Computed values

crystal, method, remark, result, observed
hexagonal cadmium sulfide (10-10)/titanium dioxide (110) (P42/mnm) interface, r²SCAN+rVV10 with HSE06 band edges, -, valence band offset of CdS with respect to TiO2 1.40 eV; conduction band offset of CdS with respect to TiO2 0.217 eV, -
tin disulfide (0001)/barium antimonate (11-20) interface, r²SCAN+rVV10 with HSE06 band edges, -, valence band offset of SnS2 with respect to BaSb2O6 1.12 eV; conduction band offset of SnS2 with respect to BaSb2O6 -1.47 eV, -
lanthanum tantalate (100)/strontium titanate (110) interface, r²SCAN+rVV10 with HSE06 band edges, -, valence band offset of LaTaO4 with respect to SrTiO3 -0.0491 eV; conduction band offset of LaTaO4 with respect to SrTiO3 1.61 eV, -
cadmium chloride (0001)/dysprosium chloride (021) interface, r²SCAN+rVV10 with HSE06 band edges, 4f levels left out, valence band offset of CdCl2 with respect to DyCl3 -0.184 eV; conduction band offset of CdCl2 with respect to DyCl3 -0.107 eV, -
"scandium niobate (110)/zinc tungstate (110) interface, lattice match 4", r²SCAN+rVV10 with HSE06 band edges, -, valence band offset of ScNbO4 with respect to ZnWO4 0.0798 eV; conduction band offset of ScNbO4 with respect to ZnWO4 0.868 eV, -
magnesium oxide (100)/CsAgO (110) interface, r²SCAN+rVV10 with HSE06 band edges, -, valence band offset of MgO with respect to CsAgO -0.712 eV; conduction band offset of MgO with respect to CsAgO 3.25 eV, -
monoclinic hafnium oxide (10-1)/indium phosphate (010) interface, r²SCAN+rVV10 with HSE06 band edges, -, valence band offset of HfO2 with respect to InPO4 1.29 eV; conduction band offset of HfO2 with respect to InPO4 2.42 eV, -
"lithium phosphate (110)/lutetium niobate (110) interface, lattice match 2", r²SCAN+rVV10 with HSE06 band edges, -, valence band offset of Li3PO4 with respect to LuNbO4 -0.298 eV; conduction band offset of Li3PO4 with respect to LuNbO4 2.46 eV, -
Ba2ZnO3 (010)/zinc orthostannate (001) [spinel (100)] interface, r²SCAN+rVV10 with HSE06 band edges, -, valence band offset of Ba2ZnO3 with respect to Zn2SnO4 0.827 eV; conduction band offset of Ba2ZnO3 with respect to Zn2SnO4 2.48 eV, -
cubic lanthanum aluminate (110)/bismuth ferrite (11-20) interface, r²SCAN+rVV10 with HSE06 band edges, -, valence band offset of LaAlO3 with respect to BiFeO3 -0.837 eV; conduction band offset of LaAlO3 with respect to BiFeO3 0.652 eV, -
yttrium dititanate (100)/scandium oxide (100) interface, r²SCAN+rVV10 with HSE06 band edges, -, valence band offset of Y2Ti2O7 with respect to Sc2O3 0.712 eV; conduction band offset of Y2Ti2O7 with respect to Sc2O3 -0.472 eV, -
sodium magnesium fluoride (010)/strontium manganite (100) interface, r²SCAN+rVV10 with HSE06 band edges, -, valence band offset of NaMgF3 with respect to SrMnO3 -2.57 eV; conduction band offset of NaMgF3 with respect to SrMnO3 5.08 eV, -
barium fluoride (110)/lanthanum oxybromide (001) interface, r²SCAN+rVV10 with HSE06 band edges, -, valence band offset of BaF2 with respect to LaOBr -0.724 eV; conduction band offset of BaF2 with respect to LaOBr 3.09 eV, -
copper selenophosphate (010)/copper zinc silicon sulfide (010) interface, r²SCAN+rVV10 with HSE06 band edges, -, valence band offset of Cu3PSe4 with respect to Cu2ZnSiS4 0.775 eV; conduction band offset of Cu3PSe4 with respect to Cu2ZnSiS4 -0.853 eV, -
"cubic gallium nitride (111)B/silicon carbide (111)A (F-43m) interface, lattice match 4", r²SCAN+rVV10 with HSE06 band edges, -, valence band offset of GaN with respect to SiC -1.27 eV; conduction band offset of GaN with respect to SiC -0.490 eV, "the interface of GaN with SiC: valence band offset 0.48 eV (in size, (0001) face, type II, capacitance-voltage); the interface of SiC with GaN: conduction band offset 0.62 eV (in size, on 6H-SiC, type-II)"
"P-3m1 MgCl2(0001) on P-3m1 La2O2S(01-11), fit 3", r²SCAN+rVV10 with HSE06 band edges, -, valence band offset of MgCl2 with respect to La2O2S -3.39 eV; conduction band offset of MgCl2 with respect to La2O2S -0.470 eV, -
"hexagonal boron nitride (0001)/silicon (110) interface, lattice match 3", r²SCAN+rVV10 with HSE06 band edges, -, valence band offset of BN with respect to Si -1.73 eV; conduction band offset of BN with respect to Si 2.67 eV, -
Fm-3m AgBr(111) on P-3m1 La2O2S(0001), r²SCAN+rVV10 with HSE06 band edges, -, valence band offset of AgBr with respect to La2O2S 0.0619 eV; conduction band offset of AgBr with respect to La2O2S -2.08 eV, -
potassium chloride (100)/lithium iodide (100) interface, r²SCAN+rVV10 with HSE06 band edges, -, valence band offset of KCl with respect to LiI -2.87 eV; conduction band offset of KCl with respect to LiI -1.24 eV, -
Fm-3m YN(100) on Ia-3 Sc2O3(100), r²SCAN+rVV10 with HSE06 band edges, -, valence band offset of YN with respect to Sc2O3 2.61 eV; conduction band offset of YN with respect to Sc2O3 -2.01 eV, -
Fm-3m BaS(100) on R-3m CsICl2(12-32), r²SCAN+rVV10 with HSE06 band edges, -, valence band offset of BaS with respect to CsICl2 1.92 eV; conduction band offset of BaS with respect to CsICl2 1.78 eV, -
magnesium aluminate (110)/strontium titanate (110) interface, r²SCAN+rVV10 with HSE06 band edges, -, valence band offset of MgAl2O4 with respect to SrTiO3 -0.439 eV; conduction band offset of MgAl2O4 with respect to SrTiO3 3.50 eV, -
calcium oxide (100)/magnesium stannide (111) interface, r²SCAN+rVV10 with HSE06 band edges, -, valence band offset of CaO with respect to Mg2Sn -3.83 eV; conduction band offset of CaO with respect to Mg2Sn 1.44 eV, -
lithium antimonide (110)/lithium sulfide (110) interface, r²SCAN+rVV10 with HSE06 band edges, -, valence band offset of Li3Sb with respect to Li2S 2.55 eV; conduction band offset of Li3Sb with respect to Li2S -0.751 eV, -
magnesium oxide (100)/BiCuS2 (001) interface, r²SCAN+rVV10 with HSE06 band edges, -, valence band offset of MgO with respect to BiCuS2 -0.407 eV; conduction band offset of MgO with respect to BiCuS2 5.08 eV, -
"barium oxide (100)/strontium titanate (100) interface, lattice match 2", r²SCAN+rVV10 with HSE06 band edges, -, valence band offset of BaO with respect to SrTiO3 0.447 eV; conduction band offset of BaO with respect to SrTiO3 0.339 eV, -
rhombohedral gallium oxide (0001)/MgO2H2 (0001) interface, r²SCAN+rVV10 with HSE06 band edges, -, valence band offset of Ga2O3 with respect to MgO2H2 1.29 eV; conduction band offset of Ga2O3 with respect to MgO2H2 -0.617 eV, -
Fm-3m CaO(100) on P63/mmc MoSe2(0001), r²SCAN+rVV10 with HSE06 band edges, -, valence band offset of CaO with respect to MoSe2 -0.318 eV; conduction band offset of CaO with respect to MoSe2 3.59 eV, -
SmSF (001)/ScAlN2 (010) [wurtzite (10-10)] interface, r²SCAN+rVV10 with HSE06 band edges, 4f levels left out, valence band offset of SmSF with respect to ScAlN2 -0.496 eV; conduction band offset of SmSF with respect to ScAlN2 -2.67 eV, -
zirconium molybdate (001)/strontium pyroniobate (010) interface, r²SCAN+rVV10 with HSE06 band edges, -, valence band offset of ZrMo2O8 with respect to Sr2Nb2O7 -0.586 eV; conduction band offset of ZrMo2O8 with respect to Sr2Nb2O7 -0.308 eV, -
rhombohedral alumina (01-12)/IGZO (11-20) interface, r²SCAN+rVV10 with HSE06 band edges, -, valence band offset of Al2O3 with respect to InGaZnO4 -0.816 eV; conduction band offset of Al2O3 with respect to InGaZnO4 4.39 eV, "the interface of InGaZnO4 with Al2O3: valence band offset 0.95 eV (InGaZnO4's edge is the higher, film), conduction band offset 2.35 eV (Al2O3's edge is the higher, film)"
F-43m CdSe(110) on R-3m SrCN2(11-20), r²SCAN+rVV10 with HSE06 band edges, -, valence band offset of CdSe with respect to SrCN2 0.537 eV; conduction band offset of CdSe with respect to SrCN2 -2.48 eV, -